Simulation summary

Si (Fd-3m), ordered alloy with beryllium at a site fraction x = 1/16 on the silicon sublattice, neutral Si15Be cell of symmetry F-43m by DFT-PBEsol -> mean lattice constant a (of the host's cell) 5.393 Å
AlN (P63mc), ordered alloy with Zn on 1 of 8 Al sites, wurtzite structure, neutral Al7ZnN8 cell of symmetry P3m1 by DFT-PBEsol -> mean lattice constant a (of the host's cell) 3.123 Å, mean lattice constant c (of the host's cell) 5.048 Å